Calculated properties

- Al1 O3 Sr1 (space group Pm-3m, No. 221), keeping the SrFeO3 lattice: BEEF-vdW average DOS within approximately ±0.2 eV of the Fermi level 0.781 states/eV per atom
- Cd1 Mg1 S1 Te1 (space group I-4m2, No. 119): DFT (PBEsol) average DOS within approximately ±0.2 eV of the Fermi level 0.115 states/eV per atom
- B2 Co1 Pd1 (space group Pmc2_1, No. 26): DFT-LDA average DOS within approximately ±0.2 eV of the Fermi level 0.562 states/eV per atom
- Ag8 Al1 (space group C2/m, No. 12): DFT-LDA (remark: doubtful) average DOS within approximately ±0.2 eV of the Fermi level 0.248 states/eV per atom
- ScPt2Zn (space group Fm-3m): DFT-LDA average DOS within approximately ±0.2 eV of the Fermi level 0.537 states/eV per atom, mean Fermi velocity ⟨v_F⟩ 6.530 10⁵ m/s
- Hf5 Ta2 (space group C2/m, No. 12): DFT (PBEsol) average DOS within approximately ±0.2 eV of the Fermi level 1.240 states/eV per atom
- Co2 Ir1 Ru3 Ti2 (space group Pmm2, No. 25): DFT (PBEsol) average DOS within approximately ±0.2 eV of the Fermi level 1.221 states/eV per atom, spin polarization near the Fermi level -3.37 %, largest local spin magnetic moment μ_spin 0.145 μ_B
- MnNiZn2 (space group I4/mmm), at 3 GPa: DFT (PBEsol) average DOS within approximately ±0.2 eV of the Fermi level 0.414 states/eV per atom, mean Fermi velocity ⟨v_F⟩ 4.586 10⁵ m/s, spin polarization near the Fermi level -36.17 %, modulus of rigidity (Hill average) 62.81 GPa, E_Hill 166.6 GPa, elastic constant C11 250.7 GPa
- Ag1 Ba1 Pb6 (space group P4/mmm, No. 123): r2SCAN meta-GGA average DOS within approximately ±0.2 eV of the Fermi level 0.362 states/eV per atom
- Ir1 Pb1 Sr1 (space group P4/nmm, No. 129), under an applied pressure of 4 GPa: OFR2 average DOS within approximately ±0.2 eV of the Fermi level 0.543 states/eV per atom
- B2 CoFe (space group Pm-3m, No. 221), +1.6% uniaxial strain parallel to [001]: WC average DOS within approximately ±0.2 eV of the Fermi level 0.818 states/eV per atom, mean Fermi velocity ⟨v_F⟩ 3.653 10⁵ m/s, spin polarization near the Fermi level -61.62 %, largest local spin magnetic moment μ_spin 2.737 μ_B; vs measured: unstrained CoFe (Pm-3m): ordered moment 2.8 μB (for Fe, ordered alloy, approximate, neutron diffraction and magnetization)
- Nb7 Ni1 (space group I4/mmm, No. 139): DFT (PBEsol) average DOS within approximately ±0.2 eV of the Fermi level 0.865 states/eV per atom
- Nb1 S3 Te3 Zr2 (space group P3m1, No. 156): rev-vdW-DF2 average DOS within approximately ±0.2 eV of the Fermi level 0.589 states/eV per atom
- Al3 Co1 Rh2 (space group P4/mmm, No. 123): PBEsol+SOC average DOS within approximately ±0.2 eV of the Fermi level 0.305 states/eV per atom, largest local spin magnetic moment μ_spin 0.276 μ_B, maximum magnitude of the site-projected orbital moment 0.015 μ_B
- Y3Co2Sn4 (space group P-6): rMS-RPBEl average DOS within approximately ±0.2 eV of the Fermi level 0.333 states/eV per atom
- Sc2TiInO6 (space group R3), at 6 GPa: LAK average DOS within approximately ±0.2 eV of the Fermi level 0.359 states/eV per atom, spin polarization near the Fermi level 100 %, largest local spin magnetic moment μ_spin 0.787 μ_B